amorphous In2O3, O atom (bonded to 4 In at 2.09 to 2.25 Å), defect-free, quenched sample 4 by HSE06 on r²SCAN geometries (remark: such values missed their lab check; a learned potential made the glass) => ¹⁷O quadrupole coupling constant (C_Q) -2.74 MHz
gas-phase ligand exchange Ir(acac)(CO)2 + SiH3N(CH3)2 → Ir(N(CH3)2)(CO)2 + SiH3OC(CH3)(CHC(CH3)(O)), acac: acetylacetonate by PW6B95-D3(BJ)//ωB97X-D3(BJ) (remark: not checked against measurements; a far lower saddle may exist) => singlet TS enthalpy at 298 K with respect to the isolated reactants (step 2 of 2) 74.4 kJ/mol
monoclinic ZrO2, space group P21/c, with La on 6.25% and Ta on 6.25% of cation sites, ε_xx = ε_yy = 0% referred to the polar phase's (001) plane, this phase's own lowest-energy orientation, one SQS realization, Zr28La2Ta2O64 by r²SCAN+rVV10 => Z*(La), mean 4.35 e, Z*(Zr), mean 5.32 e, Z*(Ta), mean 6.34 e, Z*(O), mean -2.66 e
pair of neutral Sc and Ag atoms in vacuum, ΔE = E_pair − ΣE_atom, lowest electronic state identified by scalar-relativistic Hartree-Fock (remark: not checked against measurements) => interaction energy at a separation of 1.2 Å 56.33 eV, interaction energy at a separation of 1.3 Å 38.26 eV, interaction energy at a separation of 1.4 Å 26.00 eV, interaction energy at a separation of 1.5 Å 17.79 eV, interaction energy at a separation of 1.6 Å 12.31 eV, interaction energy at a separation of 1.8 Å 6.024 eV
reaction Hdmap* → dmap* + H* on Cu(111), Hdmap: 1-dimethylamino-2-propanol, dmap: 1-dimethylamino-2-propoxide by harmonic transition-state theory on RPBE//rev-vdW-DF2 (remark: the reactant is unbound in this method, so this means little) => decadic logarithm of the forward rate coefficient in s⁻¹ at 200 °C 0.7, decadic logarithm of the forward rate coefficient in s⁻¹ at 300 °C 2.7, decadic logarithm of the forward rate coefficient in s⁻¹ at 400 °C 4.1
gaseous SiH2ClBr, name: bromochlorosilane by CCSD(T)//ωB97X-D3(BJ) => ionization energy without geometry relaxation 11.15 eV, adiabatic ionisation energy 10.78 eV
cubic SiC (3C, F-43m) with 6.25% of the silicon atoms replaced by tin (3.0×10²¹ cm⁻³), neutral dopants in a periodic supercell, undoped r2SCAN lattice parameters, without SOC by HSE06 on r²SCAN geometries (remark: this method missed its lab check) => calculated doping-induced band gap change between the host-like band edges 0.003 eV
clean (110) surface of molybdenum, Mo(CO)6 adsorbed on a full inhibitor layer of butanoic acid (bound by nPrCOOH → C4H7O* + O* + ½ H2; 3.9 per nm²), less one molecule per cell,, cell footprint 1.54 nm², gas pressure set to 10 Pa by transition-state theory on optB88-vdW//r²SCAN+rVV10 (remark: not checked against measurements; it binds more strongly between the inhibitors; rates may be too high at low temperature; with estimated vibrations) => base-10 logarithm of the equilibrium fractional coverage of the intact adsorbate at 250 °C, without reactions -8.4